Computed values

[r²SCAN] boron on Si sites in the tetragonal MoSi2(110) / N-terminated TiN(111) coincidence interface, 1 solute per 0.71 nm², 4:9 surface unit cell match, twist angle 0.1°, TiN strain 0.9% and 0.6% (remark: not checked against measurements; an idealized interface, with no sites tried inside the TiN; the solute relaxes over 1 Å off that site): energy change on moving the solute from a substitutional site in bulk MoSi2 to the most stable segregation site = -0.94 eV